crystal & symmetry & case & theory & remark & result \\
\hline
trigonal Ge$_{3}$Si & P3m1 & +1.2% biaxial strain in the (0001) plane & DFT (PBEsol) & - & lowest optical phonon at the zone centre (negative if imaginary) 49.44 cm⁻¹ \\
ZrTi5N4O6 & Cm & +0.5% biaxial strain in the (001) plane & DFT (PBE) & - & lattice constant a 10.07 Å; lattice constant b 3.906 Å; lattice constant c 9.951 Å; density 4.094 g/cm³; mean distance to the nearest neighbour 1.978 Å; shortest distance from Zr to its first shell of neighbours 2.018 Å \\
tetragonal SiGe$_{5}$ & I-4m2 & at 4.5 GPa & DFT (LDA) & - & volume 20.3 Å³ per atom \\
chalcopyrite CuGaSe$_{2}$ & I-42d & +1.2% biaxial strain in the (001) plane & DFT (r2SCAN) & - & strain normal to the (001) plane -1.399 % \\
monoclinic InGaAlN$_{3}$ & Cm & -2.4% uniaxial strain along [100] & DFT (PBE) & - & longest distance from Al to its first shell of neighbours 1.956 Å; mean transverse strain 0.670 % \\
rhombohedral Ti$_{3}$CN & R-3 & on the lattice of Zr3CN & DFT (PBEsol) & - & density of states within about 0.2 eV of the Fermi level 0.846 states/eV per atom \\
AlFeP2S6 & - & sheet, +2.4% uniaxial strain along a shortest lattice vector & DFT (PBEsol) & - & ionization energy 4.49 eV \\
LaAl3C3 & P63/mmc & - & DFT (PBEsol) & - & density of states within about 0.4 eV of the Fermi level 0.181 states/eV per atom \\
tetragonal LiGaO$_{2}$ & I4$_{1}$/amd & - & TPSS & - & formation energy -2.03 eV per atom \\
H2Mg2SiO5 & Imm2 & - & HSE06@PBE & - & calculated band gap 6.19 eV \\
hexagonal WMoO$_{4}$ & P-6m2 & +2% biaxial strain in the (0001) plane, other dimensions held & DFT (PBEsol) & doubtful: the gap is so narrow that the bands may be crossed or inverted & calculated band gap 0.05 eV \\
rhombohedral ZnSnN$_{2}$ & R3m & +1.5% biaxial strain in the (11-20) plane & DFT (PBE) & - & lattice constant c 16.88 Å; density 6.130 g/cm³; mean distance to the nearest neighbour 2.076 Å; shortest distance from N to its first shell of neighbours 2.047 Å; longest distance from N to its first shell of neighbours 2.172 Å; strain normal to the (11-20) plane -0.948 % \\